First-principles data

[PBEsol on HSE06 geometries] 3C-silicon carbide [No. 216], Au on the Si site, 3C polytype, charge +1, spin 1, about C1 symmetry, nucleus: C with 3 Si at 1.86 to 1.90 Å and 1 Au at 2.10 Å, 3.46 Å from the atom with the most spin (remark: the ground state is unsure): ¹³C Fermi contact term a = 7.40 MHz, b(¹³C) (where A∥ = a + 2b) = 9.15 MHz, atomic spin population (Voronoi partitioning) = 0.223 electrons
[r2SCAN on HSE06 geometries] diamond (carbon), vacancy next to Ge at a substitutional site, charge +1, spin 1/2, about C2h symmetry, nucleus: C with 4 C at 1.51 to 1.55 Å, 1.51 Å from the atom with the most spin, mean of 4 alike (remark: in a test radical the isotropic part was over 25% off the all-electron value): ¹³C Fermi contact term a = -6.76 MHz, b(¹³C) (where A∥ = a + 2b) = 1.85 MHz